Simulation summary

Task: estimate the HSE result for Rb2LiAgCl6 [I4/mmm].
Answer: calculated minimum direct band gap 1.42 eV

Task: estimate the HSE result for LiAs2F7 [Cm].
Answer: calculated bandgap 6.43 eV

Task: estimate the r²SCAN result for LiFe₂Cr₃O₈ [R-3m, no. 166].
Answer: maximum on-site magnetic moment 3.60 μB, spontaneous magnetization 0.08 T and energy gain of the FM state over the most stable alternative spin configuration -211 meV per magnetic atom
In experiments on Li0.5FeCr1.5O4 (alloy, spinel), the saturation moment per atom is 0.0786 μB.

Task: estimate the GGA-PBE result for Sc₆NiTe₂ [P-62m, no. 189].
Answer: magnetic moment 0.00 μB/atom

Q: What does r²SCAN give for Th3PaO8 [P4/mmm]?
A: The mass per unit volume is 10.12 g cm⁻³, the energy above the convex hull of competing phases is 10 meV per atom, the cohesive energy per atom is 8.00 eV/atom and the DOS at the Fermi level is 0.12 per eV per atom.

Q: What does r²SCAN+rVV10 give for Tl₂SnSb₂Se₆ [P-3, no. 147]?
A: The ΔEf is -0.39 eV/atom.

Q: What does HSE give for Na3Lu4AgO8 [R-3m]?
A: The magnetic moment is 0.00 μB/atom.

Task: estimate the r²SCAN+U result for Ba₄CeMn₃O₁₂ [R-3m, no. 166].
Answer: mass per unit volume 6.19 g cm⁻³ and energy above the convex hull of competing phases -9 meV per atom

Q: What does r²SCAN give for NaBe₂H₅ [P321, no. 150]?
A: The magnetic moment is 0.00 μB/atom.

Task: estimate the r²SCAN result for Ca2Ni4GaSi3 [P4mm].
Answer: rigidity modulus 52 GPa and modulus of elasticity in tension 134 GPa

Task: estimate the r²SCAN+rVV10 result for NpB₂O₆ [C2, no. 5].
Answer: mass per unit volume 5.26 g cm⁻³, energy above the convex hull of competing phases -16 meV per atom and cohesive energy per atom 6.61 eV/atom

Q: What does rev-vdW-DF2 give for Pt₃Br₂Cl₄ [Immm, no. 71]?
A: The ΔEf is -0.34 eV/atom.

Task: estimate the GGA-PBE result for NaAgCrO₄ [I-4, no. 82].
Answer: ΔEf -1.50 eV/atom

Task: estimate the GGA-PBE result for CeNi₂Bi₂ [C2/m, no. 12].
Answer: ΔEf -0.31 eV/atom

Q: What does r²SCAN give for thallium tetracyanoborate [I4₁/a, no. 88]?
A: The mass per unit volume is 2.98 g cm⁻³, the energy above the convex hull of competing phases is 487 meV per atom and the cohesive energy per atom is 5.58 eV/atom.
In the lab, it shows a density of 2.895 g/cm³ (tetragonal, calculated from X-ray cell).

Task: estimate the r²SCAN result for Eu₂HBO₅ [P1, no. 1] (remark: the magnetic order is undecided).
Answer: magnetic moment 1.33 μB/atom